{"formula": "gaseous tris(dimethylamido)(isopropyl)tin (Sn(iPr)(NMe2)3)", "case": "Sn atom (bonded to 3 N and C), isolated gas-phase molecule", "xc": "HSE06 ΔSCF on r²SCAN+rVV10 geometries", "core-level Sn 3d5/2 binding-energy shift (relative to Sn bonded to 4 C in gaseous SnMe4) [eV]": 0.06}
{"formula": "unimolecular decomposition PH2Cl⁻ → H⁻ + PHCl in vacuum", "xc": "ωB97M-V//ωB97X-D3(BJ)", "remark": "not checked against measurements", "dissociation energy at 0 K [eV]": 3.13}
{"formula": "α-cristobalite SiO2(101) with 4.9 single silanols per nm²", "case": "Ta atom (in Cl4Ta; bonded to 4 Cl, and to 2 O of the surface) of the adsorbed product of the step O-H* + TaCl5 → O-TaCl4* + HCl, coverage 0.61 per nm²", "xc": "r²SCAN ΔSCF on r²SCAN+rVV10 geometries", "remark": "its lab check passed, but had no case like this; its calibration, in a metal, may not carry over; the product may have lower forms; less sure for a transition metal in a compound", "core-level Ta 4f7/2 binding energy (from the vacuum level of the adsorbate-free surface, calibrated to one measured line) [eV]": 33.10}
{"formula": "clean MgO(100) surface", "case": "C atom (bonded to 2 H, C and Zn; one of 2 alike) of intact adsorbed ZnEt2, coverage 0.71 × 10¹⁴ cm⁻²", "xc": "PBEsol ΔSCF on r²SCAN+rVV10 geometries", "remark": "not checked against measurements", "core-level C 1s binding-energy shift (relative to C bonded to 2 H, C and Zn in gaseous ZnEt2) [eV]": -1.41}
{"formula": "cubic yttrium(III) oxide", "case": "O self-interstitial (O_{i}), charge +1, spin 1/2, about C1 symmetry, nucleus: Y with 7 O at 2.18 to 2.33 Å, 2.31 Å from the atom with the most spin", "xc": "PBEsol on HSE06 geometries", "net spin on the atom (in its Voronoi cell) [electrons]": -0.005}
{"formula": "clean Si(001)-(2×1) under +3.0% biaxial strain", "case": "reaction C (adatom) + Si (top layer) → C (top layer) + Si (adatom) (an adatom's exchange into the top layer), periodic surface cell, 2.51 nm²", "xc": "HSE06-D3(BJ)//r²SCAN+rVV10", "remark": "not checked against measurements; a bare dimer is flat rather than buckled in some state; on this stretched face a flat dimer may be lower", "reaction energy [eV]": -0.35, "reaction energy (to the product, at the best site found) [eV]": -0.39}
{"formula": "CH2CCHC adsorbed on the (010) surface of NiSi with mixed Ni/Si termination (lattice parameters b < a < c)", "xc": "rev-vdW-DF2", "net Bader charge on the adsorbate [e]": -2.16, "work function change on adsorption (one adsorbate per 1.16 nm²) [eV]": -0.37, "highest harmonic wavenumber of the adsorbate [cm-1]": 3106}
{"formula": "amorphous In-Ga-Zn oxide (In:Ga:Zn = 2:3:1)", "case": "O atom (bonded to 1 In and 2 Ga at 1.80 to 2.19 Å), defect-free, quenched sample 1", "xc": "HSE06 on r²SCAN geometries", "remark": "such values missed their lab check; a learned potential made the glass", "quadrupole coupling C_Q of ¹⁷O [MHz]": 4.54}
{"formula": "one Cd atom on a freestanding ML h-BN membrane with a single B-site vacancy (V_B)", "xc": "rev-vdW-DF2 on r²SCAN+rVV10 geometries", "remark": "the same calculation in r2SCAN+rVV10 missed its lab check", "binding energy (at its deepest site, against the free atom, positive if bound) [eV]": 2.73, "energy relative to the free atom (at the transition state for passing through) [eV]": -1.02, "energy relative to an adatom on the pristine sheet (at its deepest site) [eV]": -2.60, "energy relative to an adatom on the pristine sheet (at the transition state for passing through) [eV]": -0.89}
{"formula": "gaseous GaMe(nBu)", "case": "name: butyl(methyl)gallium", "xc": "ωB97X-D3(BJ)", "Hirshfeld charge on the Ga atom [e]": 0.27, "Hirshfeld charge on the methyl ligand [e]": -0.17, "Hirshfeld charge on the butyl ligand [e]": -0.10, "Hirshfeld spin population on the Ga atom": 0.72, "Hirshfeld spin population on the methyl ligand": 0.12, "Hirshfeld spin population on the butyl ligand": 0.15}
{"formula": "amorphous In-Ga-Zn-O (In:Ga:Zn = 2:2:1)", "case": "Zn atom (bonded to 4 O at 1.91 to 2.12 Å), pristine, quenched model 3", "xc": "LAK on r²SCAN geometries", "remark": "such values missed their lab check; a learned potential made the glass", "quadrupole coupling C_Q of ⁶⁷Zn [MHz]": 21.3}
{"formula": "the reaction cyclo[CH(O)CHCH2CHCHCH]* → cyclo[CH(O)CHCHCHCHCH]* + H* on Ir(111)", "xc": "harmonic transition-state theory on r²SCAN+rVV10//rev-vdW-DF2", "remark": "the same calculation in rev-vdW-DF2 missed its lab check on barriers", "log10 of the forward rate constant in s⁻¹ (200 °C)": 7.8, "log10 of the forward rate constant in s⁻¹ (300 °C)": 8.8, "log10 of the forward rate constant in s⁻¹ (400 °C)": 9.5, "log10 of the backward rate constant in s⁻¹ (300 °C, per site at unit coverages)": 4.3}
{"formula": "Pt3Zr5", "sg": "P63/mcm", "case": "r2SCAN-optimized geometry", "xc": "HSE06 + Boltzmann transport with a constant mean free path", "remark": "not checked against measurements", "transverse orbital magnetoresistance Δρ/ρ (averaged over three axes, with field times mean free path at 100 T nm) [%]": 3.6, "transverse orbital magnetoresistance Δρ/ρ (averaged over three axes, with field times mean free path at 1000 T nm) [%]": 63, "longitudinal orbital magnetoresistance Δρ/ρ (averaged over three axes, with field times mean free path at 100 T nm) [%]": 1.7, "longitudinal orbital magnetoresistance Δρ/ρ (averaged over three axes, with field times mean free path at 1000 T nm) [%]": 16}
{"formula": "Mo (molybdenum)", "sg": "Im-3m", "case": "vacancy-mediated Ge diffusion on the Mo sublattice, path: the lowest for long-range travel", "xc": "RPBE", "remark": "the same calculation in PBEsol missed its lab check", "migration volume (positive if pressure raises the barrier) [Å³]": 0.1, "slope of the migration barrier with tensile biaxial strain in the (110) plane (minimum over orientations) [meV/%]": -48, "slope of the migration barrier with tensile biaxial strain in the (110) plane (maximum over orientations) [meV/%]": 41, "slope of the migration barrier with tensile strain under uniaxial stress along [100] (minimum over orientations) [meV/%]": -18, "slope of the migration barrier with tensile strain under uniaxial stress along [100] (maximum over orientations) [meV/%]": 8}
{"formula": "HBr/InP(110) (0.7 molecules nm⁻² adsorbed on the clean surface)", "case": "removal of one surface atom as InBr(g), 1.47 nm^2 surface supercell", "xc": "RPBE//r²SCAN+rVV10", "remark": "not checked against measurements; an upper bound", "removal energy (at the easiest site found, with any ligands taken from the surface) [eV]": 1.56}
{"formula": "monoclinic zirconium oxide", "sg": "P21/c", "case": "Si on the Zr site (Si_{Zr}), spin-polarized, total moment 1 μB at charge state -1 and 0 μB at charge state -2", "xc": "DD-r²SCAN", "remark": "a lower electronic state was found; such values missed their lab check", "relaxation energy (charge -1, from the geometry of charge -2) [eV]": 1.22, "Huang Rhys factor (charge -1, from the geometry of charge -2)": 21, "effective phonon energy (charge -1, along the -1/-2 configuration coordinate) [meV]": 53, "relaxation energy (charge -2, from the geometry of charge -1) [eV]": 0.94, "Huang Rhys factor (charge -2, from the geometry of charge -1)": 18, "effective phonon energy (charge -2, along the -1/-2 configuration coordinate) [meV]": 46}
{"formula": "polar o-ZrO2 with 3.12% of the cations replaced by Ca and 1.56% of the O sites left vacant as compensation", "case": "(111) film, -3% biaxial strain, Zr31CaO63 SQS cell, homogeneous polarization switching via Pbcm with O crossing the cation planes", "xc": "PBEsol", "remark": "not checked against measurements", "switching barrier [meV per formula unit]": 112.5, "energy of the reversed state relative to the start, with the dopants left in place [meV per formula unit]": 0.8, "spontaneous polarization (half the charge switched along c) [μC/cm²]": 64.5}
{"formula": "an isolated pair of neutral N and W atoms", "case": "lowest electronic state found, head-on collision, by centre-of-mass energy", "xc": "scalar-relativistic PBE0", "remark": "not checked against measurements", "distance of closest approach (at 300 eV) [Å]": 0.660, "distance of closest approach (at 1000 eV) [Å]": 0.4591, "distance of closest approach (at 3000 eV) [Å]": 0.3095}
{"formula": "fcc nickel", "case": "vacancy-mediated Ru diffusion on the Ni sublattice, path: the lowest for long-range travel", "xc": "PBEsol", "remark": "a rival form or path lies close; the same calculation in RPBE missed its lab check", "lowest principal value of the saddle's elastic dipole less the ground state's orientation average (positive if it expands the crystal) [eV]": -4.9, "middle principal value of the saddle's elastic dipole less the ground state's orientation average (positive if it expands the crystal) [eV]": 0.7, "highest principal value of the saddle's elastic dipole less the ground state's orientation average (positive if it expands the crystal) [eV]": 7.2}
{"formula": "free-standing (011) slab of polar orthorhombic (Pca21) HfO2 with 8 cation layers", "case": "polarized along c, with F⁻ adsorbates on the positive surface and fluorine substituted for oxygen on the negative, each at a coverage of 2 per 37 Å²", "xc": "r²SCAN+rVV10", "remark": "not checked against measurements; includes the effect of the field from its faces' net charge; it may have no barrier to the lower form; rough, as the bare film leaves this phase; only metastable", "energy change from the bare film (per pair of charges put on the faces, taking up HF and giving off H2O, negative if favorable) [eV]": -1.944}
{"formula": "8-formula-unit anatase TiO2 supercell with 5 Sn substituted for Ti", "case": "space group P2, single quasi-random configuration, referred to ideal anatase axes with a ≤ b, one domain at 0 K, cell clamped at its stress-free size and shape", "xc": "PBEsol", "remark": "the same calculation in r2SCAN+rVV10 missed its lab check", "mean static permittivity": 15.6, "static permittivity along a": 16.8, "static permittivity along b": 16.8, "static permittivity along c": 13.1}
{"formula": "Al2O3 (aluminium oxide)", "sg": "R-3c", "case": "(0001) slab, corundum-type, slab thickness 17.3 Å, Al termination on both faces, interlayer spacing at the cut 0.48 Å, relaxed with 1×1 periodicity, outermost surface Al atom", "xc": "r²SCAN", "outward displacement from the bulk site [Å]": -0.70, "lateral displacement from the bulk site [Å]": 0.00, "Bader charge [e]": 2.45, "shortest Al-O distance [Å]": 1.688}
{"formula": "amorphous indium-gallium oxide (1:1 In:Ga)", "case": "Ga atom (bonded to 5 O; 3.87 Å from the defect) at an O vacancy holding two H (charge 0; as two H on metals; the missing O was bonded to 1 In and 2 Ga; nearest metals Ga at 1.9 Å, Ga at 2.0 Å, In at 2.2 Å, In at 3.2 Å and Ga at 3.2 Å)", "xc": "r²SCAN", "remark": "such values missed their lab check; a learned potential made the glass", "quadrupole coupling C_Q of ⁷¹Ga [MHz]": 33.3, "field-gradient asymmetry η": 0.29}
{"formula": "gaseous GaH3(thf)", "case": "name: trihydrido(tetrahydrofuran)gallium", "xc": "B2GP-PLYP-D3(BJ)//ωB97X-D3(BJ)", "remark": "not checked against measurements; the ion is at best metastable", "anion vertical detachment energy (the anion is in loosely held pieces) [eV]": 1.13}
{"formula": "O-site F in amorphous In-Zn mixed oxide ([In]:[Zn] = 1:2)", "case": "O site originally coordinated by two Zn at 1.96 and 2.03 Å and two In at 2.06 and 2.46 Å", "xc": "DD-PBE0", "remark": "a learned potential made the glass; not checked against measurements; one site in one model", "transition level below conduction band (+1/-1) [eV]": -0.45}
{"formula": "gaseous TaO2(OH)", "case": "name: hydroxodioxotantalum", "xc": "ωB97X-D3(BJ)", "zero-point energy [eV]": 0.510, "lowest harmonic wavenumber [cm-1]": 170, "highest harmonic wavenumber [cm-1]": 3950}
{"formula": "W_6 on ML 1T-HfS2", "case": "unreacted on the surface", "xc": "rev-vdW-DF2", "remark": "the same calculation in r2SCAN+rVV10 missed its lab check; rests on an intact structure that is metastable against reacting with the surface; the flat form isn't level", "energy of the heaped or upright form less the flat-lying form [eV]": -2.86}
{"formula": "InGaZnO4 (amorphous, quench rate = 3 K/ps)", "case": "Zn atom (neighbours O at 1.90, 1.90 and 2.02 Å; nearest metal Zn at 3.00 Å; 1.75 Å from the defect) at an O vacancy (charge +1; the missing O was bonded to 2 In, 1 Ga and 1 Zn; nearest metals Zn at 1.8 Å, In at 2.0 Å, Ga at 2.1 Å, In at 3.1 Å and Ga at 3.6 Å)", "xc": "LAK on r²SCAN geometries", "remark": "a learned potential made the glass; it may ionize in a larger cell; this form is never the stable one in HSE06", "net s spin on the atom (in its PAW sphere) [electrons]": 0.018, "net p spin on the atom (in its PAW sphere) [electrons]": 0.030, "net d spin on the atom (in its PAW sphere) [electrons]": 0.023}
{"formula": "N2H4 adsorbed on amorphous Si3N4 with 4.3 NH2 and 4.3 NH per nm²", "case": "coverage 0.86 per nm², intact", "xc": "r²SCAN+rVV10", "remark": "one small patch, and a learned potential made the glass; the surface is metastable, as it has a lower form", "shortest bond from adsorbate N to surface Si [Å]": 2.05, "shortest hydrogen bond (N-H···N, from the adsorbate's H to the acceptor) [Å]": 1.99, "largest change in N-H bond length on adsorption [Å]": 0.018, "largest change in N-N bond length on adsorption [Å]": 0.004}
{"formula": "H3O⁺-assisted cleavage of the Ga–N bond by HF in water for the Ga(OH)2(H2O)-NHGa(OH)2(H2O) cluster model of GaN", "case": "3 more waters included explicitly, 1 mol dm⁻³ etchant with its components already associated, metal first takes up the new ligand", "xc": "r²SCAN-D4/SMD//B3LYP-D4", "remark": "this method missed its lab check; the metal has fewer neighbors than in many solids, so may react far more easily than its film; the metal may hold too few waters; ωB97M-V's barriers on metals are below measured ones; forms with a further bridge, which can be much lower, were left out", "Gibbs energy barrier at 25 °C (largest rise from the reactants or any minimum reached first) [kJ/mol]": 77.5, "log10 of the Eyring rate per bond in s⁻¹ (25 °C, 1 mol/L of preassociated etchant)": -0.8}
{"formula": "As2Se3 (amorphous)", "case": "reaction As-As + H2O → As-OH + H-As of one molecule with one As-As bond, at one 2.57 Å bond picked for a low transition state and for a low product, with the attacked As bonded to 2 Se and 1 As, and the leaving As to 2 Se and 1 As at angles of 97° and 98° to the bond", "xc": "PBE0-D3(BJ) on r²SCAN+rVV10 geometries", "remark": "the same calculation in r2SCAN+rVV10 missed its lab check on reaction energies; a learned potential made the glass", "reaction energy (from the free gas and the empty glass, negative if favourable) [eV]": 0.36}
{"formula": "TiN(001)/a-HfO2/TiN(001) stack with 5.2 additional O atoms per nm²", "case": "interface #2", "xc": "r²SCAN", "remark": "one small model of the interface; the same calculation in HSE06 failed its lab check on electron barriers", "hole barrier from the Fermi level to the oxide's VBM [eV]": 1.84}